{"formula": "fluorite calcium difluoride", "case": "bromine interstitial defect, in the lowest-lying minimum on its diffusion path", "xc": "HSE", "remark": "not checked against measurements", "lowest principal value of the force dipole tensor at defect charge q = +1, Fermi level at the top of the valence band (positive when it dilates the crystal) [eV]": 9.1, "P_2 (principal elastic dipole components ordered P_1 ≤ P_2 ≤ P_3, positive = expansive), q = +1, E_F = E_VBM [eV]": 21.3, "elastic dipole tensor, max. principal value (q = +1, E_F at VBM, > 0 for expansion) [eV]": 23.9}
{"formula": "C", "sg": "Fd-3m", "case": "Ge on C's site next to interstitial C, in its lowest form at each charge", "xc": "r²SCAN", "lowest principal value of the force dipole tensor at defect charge q = -1, Fermi level at the top of the valence band (positive when it dilates the crystal) [eV]": 36.9, "P_2 (principal elastic dipole components ordered P_1 ≤ P_2 ≤ P_3, positive = expansive), q = -1, E_F = E_VBM [eV]": 48.3, "elastic dipole tensor, max. principal value (q = -1, E_F at VBM, > 0 for expansion) [eV]": 97.3}
{"formula": "tetragonal hafnium(IV) silicate", "sg": "No. 141", "case": "complex of a boron atom occupying a silicon lattice site and a lanthanum atom occupying a hafnium lattice site, charge-state-specific ground-state geometry", "xc": "DD-r²SCAN", "remark": "the supercell may bias an open shell's anisotropy; not checked against measurements", "lowest principal value of the force dipole tensor at defect charge q = -1, Fermi level at the top of the valence band (positive when it dilates the crystal) [eV]": 15.9, "P_2 (principal elastic dipole components ordered P_1 ≤ P_2 ≤ P_3, positive = expansive), q = -1, E_F = E_VBM [eV]": 16.8, "elastic dipole tensor, max. principal value (q = -1, E_F at VBM, > 0 for expansion) [eV]": 19.2}
{"formula": "elemental silicon", "case": "complex of a substitutional sulfur impurity and a substitutional sulfur impurity, charge-state-specific ground-state geometry", "xc": "DD-r²SCAN", "minimum principal component of the elastic dipole tensor for q = 0 (positive = expansive) [eV]": -3.6, "P_2 (q = 0), elastic dipole tensor eigenvalue with P_1 ≤ P_2 ≤ P_3 (positive for expansion) [eV]": -3.6, "highest principal component of the elastic dipole tensor, P_max (charge state 0, positive for expansion of the host) [eV]": 3.6}
{"formula": "monoclinic ZrO2", "sg": "P21/c", "case": "C on O's site next to Ga on Zr's site, in its lowest form at each charge", "xc": "DD-r²SCAN", "remark": "the supercell may bias an open shell's anisotropy; not checked against measurements", "lowest principal value of the force dipole tensor at defect charge q = +2, Fermi level at the top of the valence band (positive when it dilates the crystal) [eV]": -3.8, "P_2 (principal elastic dipole components ordered P_1 ≤ P_2 ≤ P_3, positive = expansive), q = +2, E_F = E_VBM [eV]": 3.7, "elastic dipole tensor, max. principal value (q = +2, E_F at VBM, > 0 for expansion) [eV]": 8.3}
{"formula": "ordered Hf₀.₅Zr₀.₅O₂", "sg": "No. 7", "case": "complex of a nitrogen atom occupying an oxygen lattice site and a strontium atom occupying a hafnium lattice site, chemically ordered alloy, most stable configuration at every charge state", "xc": "r²SCAN", "remark": "the supercell may bias an open shell's anisotropy; not checked against measurements", "minimum principal component of the elastic dipole tensor for q = 0 (positive = expansive) [eV]": 17.6, "P_2 (q = 0), elastic dipole tensor eigenvalue with P_1 ≤ P_2 ≤ P_3 (positive for expansion) [eV]": 21.5, "highest principal component of the elastic dipole tensor, P_max (charge state 0, positive for expansion of the host) [eV]": 27.5}
{"formula": "4H-carborundum", "sg": "No. 186", "case": "complex of a boron atom occupying a carbon lattice site and a scandium atom occupying a silicon lattice site, charge-state-specific ground-state geometry", "xc": "r²SCAN", "remark": "not checked against measurements", "lowest principal value of the force dipole tensor at defect charge q = -1, Fermi level at the top of the valence band (positive when it dilates the crystal) [eV]": 13.6, "P_2 (principal elastic dipole components ordered P_1 ≤ P_2 ≤ P_3, positive = expansive), q = -1, E_F = E_VBM [eV]": 21.4, "elastic dipole tensor, max. principal value (q = -1, E_F at VBM, > 0 for expansion) [eV]": 22.4}
{"formula": "rutile tin(IV) oxide", "case": "complex of an indium atom occupying a tin lattice site and an antimony atom occupying a tin lattice site, charge-state-specific ground-state geometry", "xc": "r²SCAN", "remark": "not checked against measurements", "minimum principal component of the elastic dipole tensor for q = 0 (positive = expansive) [eV]": 1.3, "P_2 (q = 0), elastic dipole tensor eigenvalue with P_1 ≤ P_2 ≤ P_3 (positive for expansion) [eV]": 1.5, "highest principal component of the elastic dipole tensor, P_max (charge state 0, positive for expansion of the host) [eV]": 2.2}